{"compound": "α-Al2O3", "space_group": "No. 167", "system": "pair made of a La atom occupying an Al lattice site and interstitial O", "method": "r2SCAN", "double donor level (2+/+) above Ev [eV]": -0.14, "donor level (+/0) above Ev [eV]": 0.78, "transition level (0/2-) above Ev [eV]": 3.44}
{"compound": "La3CoWO6S3", "space_group": "P63/m", "system": "interstitial H", "method": "r2SCAN with HSE06 band edges", "remark": "further charges may be stable", "transition level (+/-) above Ev [eV]": 1.43, "transition level (+/-) below Ec [eV]": 0.55}
{"compound": "fresnoite (Ba2TiSi2O8)", "system": "Al atom occupying a Si lattice site", "method": "r2SCAN with HSE06 band edges", "donor level (+/0) above Ev [eV]": 1.07, "donor level (+/0) below Ec [eV]": 4.78, "acceptor level (0/-) above Ev [eV]": 1.24, "acceptor level (0/-) below Ec [eV]": 4.61}
{"compound": "GaAl3O6", "space_group": "No. 2", "system": "O vacancy, site 2i at 0.12 0.83 0.67", "method": "r2SCAN with HSE06 band edges", "remark": "further charges may be stable", "transition level (2+/0) above Ev [eV]": 2.79, "transition level (2+/0) below Ec [eV]": 2.98}
{"compound": "BaMg2P2", "space_group": "No. 164", "system": "interstitial P", "method": "r2SCAN+rVV10 with HSE06 band edges", "remark": "further charges may be stable", "transition level (3+/+) above Ev [eV]": 0.48, "transition level (3+/+) below Ec [eV]": 1.30, "transition level (+/-) above Ev [eV]": 1.11, "transition level (+/-) below Ec [eV]": 0.68}
{"compound": "diamond cubic Si", "system": "pair made of a P substitutional and interstitial Si", "method": "r2SCAN", "remark": "the host may rearrange around P_Si–Si_i(+3); P_Si–Si_i(+1) has rearranged away from the named sites; at or just beyond a band edge in HSE06", "transition level (3+/+) above Ev [eV]": -0.29}
{"compound": "2H-MoS2", "space_group": "No. 194", "system": "pair made of a N atom occupying a S lattice site and a Mo vacancy", "method": "HSE06", "remark": "N_S–v_Mo(-1) can rearrange into a lower defect; the host may rearrange around N_S–v_Mo(-2); N_S–v_Mo can rearrange into a lower defect", "double acceptor level (-/2-) above Ev [eV]": 0.73, "double acceptor level (-/2-) below Ec [eV]": 0.71}
{"compound": "wurtzite ZnO", "space_group": "No. 186", "system": "Zn vacancy", "method": "r2SCAN", "donor level (+/0) above Ev [eV]": -0.18, "acceptor level (0/-) above Ev [eV]": 0.19, "double acceptor level (-/2-) above Ev [eV]": 0.57}